compound; system; method; remark; CBM depth below vacuum [eV]
GeBiSbTe4; ultrathin sheet, biaxial strain ε∥ = +1%; GGA-PBEsol; doubtful; 5.0
BiTeI; ultrathin sheet, biaxial strain ε∥ = -0.75%; GGA-PBE; doubtful; 4.1
ordered W0.5Mo0.5O3; ultrathin sheet, biaxial strain ε∥ = +1.6%; r²SCAN; doubtful; 6.7
GeSSe; ultrathin sheet; GGA-PBE; doubtful; 6.1
Cd2SeS; sheet; LDA; -; 5.0
Bi2S3; ultrathin sheet, biaxial strain ε∥ = -1%; GGA-PBEsol; -; 5.2
GeBi2STe3; ultrathin sheet; GGA-PBE; doubtful; 4.9
SnSe2; sheet; GGA-PBE; -; 5.2